First-principles data

## CsCd4As3 (cesium cadmium arsenide) [P4/mmm]
a fit to the RPA's screening (on r2SCAN's bands) results
inverse range of the screening: 1.18 Å⁻¹

## BaIn2P2 (barium indium phosphide) [P2_1/m], neutral In vacancy
r2SCAN meta-GGA results
change of the net moment by a vacancy: 0.00 μB

## U-Mn-Al compound UMn4Al8 [I4/mmm], (001) facet
r2SCAN meta-GGA results
surface energy: 2.04 J/m²

## TlTbTe4 (thallium terbium telluride) [P4/nbm]
HSE06 hybrid DFT results
remark: 4f levels left out
calculated least direct gap: 1.60 eV
calculated band gap with spin-orbit coupling: 0.46 eV

## Sr4SeS3 [C2/m]
HSE06 hybrid DFT results
calculated least direct gap: 3.67 eV
calculated band gap with spin-orbit coupling: 3.20 eV

## Hf3ZrO (hafnium zirconium oxide) [R-3]
r2SCAN meta-GGA results
formation energy: -1.19 eV per atom

## Zn2FeCr3O8 (zinc iron chromium oxide) [R-3m]
r2SCAN meta-GGA results
formation energy: -2.12 eV per atom

## Hg2Cd2ZnTe5 (mercury cadmium zinc telluride) [I-4m2], start: HSE06
G0W0@HSE06 (with r2SCAN's spin-orbit coupling added) results
least direct gap by G0W0 from HSE06 with spin-orbit coupling: 0.88 eV
excess of the least direct gap over the band gap by G0W0 from HSE06 with spin-orbit coupling: 0.00 eV